r²SCAN predicts that CdCN$_2$ (R$\bar{3}$m, rhombohedral) ([0001], [11$\bar{2}$0] shear strain component = +1.5%) has a lowest optical phonon at the zone centre (negative if imaginary) of 195.8 cm⁻¹.
PET-MAD-S 1.6 (machine-learned potential) gives ScZnGa$_2$ (R$\bar{3}$m, rhombohedral) a lowest optical phonon at the zone centre (negative if imaginary) of 98.23 cm⁻¹.